DFT results

DFT (r2SCAN) gives ScTi<sub>2</sub>N<sub>2</sub> (space group Immm) a V/N of 12.3 Å^3/atom.
hybrid DFT (HSE06) gives ScAl<sub>3</sub>C<sub>3</sub> (space group Pnma) a calculated minimum vertical gap between the valence and conduction bands of 1.02 eV.
DFT (r2SCAN) predicts that CoRh<sub>2</sub>Si<sub>2</sub> (space group P-3m1) has a V/N of 12.9 Å^3/atom.
DFT (r2SCAN) predicts that the (110) surface of Ti3W5Co2 (space group P4/mmm) has a workfunction of 4.61 eV.
DFT (r2SCAN) predicts that Li22Cu4O13 (space group C2/m) has an E<sub>f</sub> of -1.74 eV per atom.
DFT (r2SCAN) gives HfGe<sub>2</sub>N<sub>4</sub> (space group Pbam) a net spin moment of 0.00 μ_B/atom.
r2SCAN+rVV10 predicts that CuInAlTe4 (space group P-1) has an E<sub>f</sub> of -0.36 eV per atom.
r2SCAN+rVV10 gives Sb<sub>2</sub>B<sub>3</sub>N<sub>3</sub>Te<sub>2</sub>S (space group P321) a V/N of 19.9 Å^3/atom.
r2SCAN+rVV10 gives ZrO(C<sub>2</sub>O<sub>4</sub>) (space group R-3m) a net spin moment of 0.00 μ_B/atom.
r2SCAN+rVV10 predicts that TiMn3RuP4 (space group C2/m) has a mass density of 6.01 g/cm3, a decomposition energy (negative if stable) of 96 meV/atom, an atomization energy per atom of 4.72 eV per atom and a DOS at the Fermi level of 0.40 per eV per atom.
r2SCAN+U gives MnTiO<sub>4</sub> (space group I4<sub>1</sub>md) a V/N of 9.9 Å^3/atom.
r2SCAN+rVV10 gives SmAlSF<sub>4</sub> (space group C2/m) an E<sub>f</sub> of -3.63 eV per atom.